Calculations on yttrium incorporated on the aluminum sublattice neighboring yttrium incorporated on the aluminum sublattice in alpha-aluminum oxide (charge +1, spin 1/2, about C1 symmetry, nucleus: Al with 6 O at 1.80 to 2.01 Å, 1.97 Å from the atom with the most spin) with r2SCAN on HSE06 geometries yield an aluminum-27 nuclear quadrupole coupling eQV_zz/h of 3.99 MHz and a Voronoi spin population of the atom of -0.007 electrons.
With PBEsol on HSE06 geometries, we obtain for iridium incorporated on the aluminum sublattice in AlN (aluminum nitride) (charge -2, spin 1, about C3v symmetry, nucleus: Al with 4 N at 1.84 to 1.92 Å, 2.76 Å from the atom with the most spin, mean of 3 alike) an aluminum-27 nuclear quadrupole coupling eQV_zz/h of -4.47 MHz and a Voronoi spin population of the atom of 0.020 electrons.